First-principles data

formula; case; functional; remark; result
palladium solute at the Σ5 (310)[001] coincidence-site-lattice symmetric tilt boundary in bcc molybdenum; A = 0.78 nm² per solute; RPBE; the same calculation in r2SCAN missed its lab check; segregation energy from a substitutional site in bulk Mo (negative if bound) (most stable site) -0.77 eV
hydroxyl-terminated monoclinic ZrO2 (-111) (terminal OH: 2.3 nm⁻², bridging OH: 2.3 nm⁻², H2O: 2.3 nm⁻²); "In atom (in C2H6In; bonded to 2 C, and to 2 O of the surface) of the adsorbed product of the step O-H* + InMe3 → O-InMe2* + CH4, θ = 0.75 nm⁻²"; r²SCAN ΔSCF on r²SCAN+rVV10 geometries; "not checked against measurements; the product may have lower forms"; "core-level In 3d5/2 binding-energy shift (relative to In bonded to 3 C in gaseous InMe3) -1.06 eV; initial-state part of the In 3d5/2 shift (relative to In bonded to 3 C in gaseous InMe3) -0.01 eV; final-state (screening) part of the In 3d5/2 shift (relative to In bonded to 3 C in gaseous InMe3) -1.05 eV"
β-Ga2O3; complex formed by Li replacing Ga and F replacing O, charge +2, spin 3/2, on the Ga site with 4 O at a mean 1.84 Å and the O site with 4 Ga at a mean 2.01 Å, about Cs symmetry, nucleus: F with 1 Li at 1.79 Å and 1 Ga at 2.10 Å, part of the defect, 3.24 Å from the atom with the most spin; r²SCAN on HSE06 geometries; the ground state is unsure; net spin on the atom (in its Voronoi cell) -0.001 electrons
interstitial O in amorphous In-Ga-Zn oxide (In:Ga:Zn = 1:1:2); at a site where it rests at charge 0 as a peroxide ion, with O bonded to Ga at 1.97 Å, Ga at 2.05 Å, and O bonded to Ga at 1.92 Å, Zn at 1.95 Å; HISS; "a learned potential made the glass; not checked against measurements, and a related check on crystals missed; a single hole may be bound too weakly; one site in one model; includes a lasting rearrangement of the glass; a lower form of another sort isn't counted"; effective correlation energy U -1.30 eV
uncovered (110) face of tungsten; "band of the rock of CH2 bonded to C and Ru (mixed with the rock of CH3 bonded to C; twist of CH2 bonded to C and Ru; the lower in wavenumber of 2 such; one mode per cell) at the reacting site after the step Ru(dmbd)(CO)3 → Ru(dmbd)(CO)2* + CO* (dmbd = 2,3-dimethylbutadiene), in-plane cell area of 1.1 nm²"; rev-vdW-DF2; "such values missed their lab check in r2SCAN+rVV10; the product may have lower forms"; harmonic wavenumber 966 cm-1
low-density amorphous structure of InGaZnO4 at 5.53 grams per cubic centimetre; "H atom (neighbours Ga at 1.69 Å (which has 3 O), In at 1.92 Å (4 O); nearest O at 2.68 and 2.74 Å) at an O vacancy with one H 3.2 Å away (charge -1; as H on metal; the missing O was bonded to 3 In and 1 Ga; the metals nearest to the vacant site are Zn at 1.4 Å, In at 1.8 Å, In at 2.3 Å, Ga at 3.0 Å and Ga at 3.5 Å)"; LAK on r²SCAN geometries; "such values missed their lab check, which had only other elements; a learned potential made the glass; metals trap two of the electrons, and in HSE06 such forms are almost never as stable as charge +1; includes a lasting rearrangement of the glass"; "quadrupole coupling C_Q of ²H 0.064 MHz; field-gradient asymmetry η 0.36"
amorphous indium gallium zinc oxide with an atomic ratio of In:Ga:Zn = 2:3:1; O atom (bonded to 2 In and 2 Ga at 1.86 to 2.23 Å), pristine, quenched model 4; r2SCAN; "such values missed their lab check; a learned potential made the glass; the sign means little, as η is near 1"; "quadrupole coupling C_Q of ¹⁷O 2.47 MHz; field-gradient asymmetry η 0.91"
clean Si(111)-(2×2) adatom reconstruction; "reaction GeH3Cl(g) → GeH3* + Cl* (dissociative adsorption; GeH3 goes to the Si rest atom and Cl to the Si adatom) at an adatom and the nearest rest atom (bare Si and bare Si), A = 1.54 nm² per surface cell"; HSE06-D3(BJ)//r²SCAN+rVV10; r2SCAN+rVV10 missed its lab check on barriers; "activation barrier (from the adsorbed state) 0.47 eV; transition-state energy (relative to the separated reactants) 0.00 eV; reverse barrier 2.74 eV; overall barrier (largest rise from any state to a later one) 0.47 eV"